First-principles data

Task: estimate the HSE06 result for arsenic replacing oxygen (site 1 of 4) in Ba₂MgO₃ (space group C2/c, No. 15) (1 of 12 replaced).
Answer: theoretical gap between the highest occupied and lowest unoccupied levels 0.000 eV

Q: What does vdW-DF3-opt2 give for Ca₂NbN₃ (space group C2/c, No. 15)?
A: The theoretical lowest direct bandgap is 1.509 eV.

Q: What does PBEsol give for Li₂SrGeS₄ (space group I4̄2m, No. 121)?
A: The cell parameter a is 6.524 Å, the lattice parameter c is 7.671 Å, the ρ is 3.075 g/cm³, the average nearest-neighbor distance is 2.381 Å and the minimum distance between any two atoms is 2.219 Å.
When Li2SrGeS4 (I-42m) is measured, a = 6.542, c = 7.751 Å (tetragonal) and the density is 3.027 g/cm³ (tetragonal, X-ray density).

Task: estimate the r2SCAN+rVV10 result for a neutral Te vacancy in Rb2TeN2 (space group C2/c) (30-atom cell).
Answer: theoretical width of the largest electronic gap close to EF 1.663 eV and theoretical gap between the highest occupied and lowest unoccupied levels 0.079 eV

Task: estimate the MACE-MPA-0+D3(BJ) (machine-learned potential) result for a sheet of Hf2TiSnS8 (space group C2/m) (1 layer).
Answer: energy of cleavage 0.4 J/m²

Task: estimate the HSE06 result for the neutral iridium vacancy in SrRu₂IrGa₄ (space group R3̄m, No. 166) (supercell size: 32 atoms).
Answer: mean density of states in a window of roughly ±0.4 eV centred on EF 0.402 states/eV per atom

Q: What does vdW-DF-C09 give for indium replacing gallium in La₅Ga₂ (space group C2/c, No. 15) (1 of 8 replaced) (remark: doubtful: it includes the strain energy of another functional's geometry)?
A: The ΔE_sub is 0.3 eV.

Task: estimate the PBEsol result for a (0001)-oriented surface of Ti₃Nb₂Al₂ (space group R3̄m, No. 166) (20.0-Å-thick slab).
Answer: E_vac − EF 3.3 eV

Q: What does PBEsol give for a (001)-oriented surface of RbSb₂Se₄ (space group P1̄, No. 2) (9.3-Å-thick slab)?
A: The E_vac − E_VBM is 5.0 eV.

Task: estimate the r2SCAN+D3(BJ)-ATM result for ruthenium replacing mercury in stannite Cu₂HgSiTe₄ (space group I4̄2m, No. 121) (1 of 4 replaced).
Answer: ΔE_sub 1.7 eV

Task: estimate the BLYP result for a (0001)-oriented surface of trigonal Te (space group P3₁21, No. 152) (11.9-Å-thick slab).
Answer: theoretical Eg 0.3 eV
Experiment gives bulk Te (P3121) a band gap of 0.32 eV (298 K).

Task: estimate the HSE12 result for the (010) surface of Sc2InAl2N5 (space group Imm2) (6.6 Å film).
Answer: theoretical lowest direct bandgap 3.085 eV

Task: estimate the HSE06 result for a (112̄0)-oriented surface of LaTlSeTe (space group R3m, No. 160) (4.5-Å-thick slab).
Answer: electron affinity χ 2.6 eV

Task: estimate the HSEsol result for Li₂PbO₃ (space group C2/c, No. 15).
Answer: theoretical Eg 2.3 eV

Task: estimate the MS-PBEl result for a neutral Ge interstitial in MgVGe (space group P4/nmm) (24-atom cell).
Answer: mean density of states in a window of roughly ±0.4 eV centred on EF 0.323 states/eV per atom

Q: What does HSE06 give for neutral interstitial oxygen in NbPd₁₄Al (space group P4/mmm, No. 123) (supercell size: 32 atoms, reference: pure elements) (remark: doubtful: it includes the strain energy of another functional's geometry)?
A: The formation enthalpy is 0.2 eV.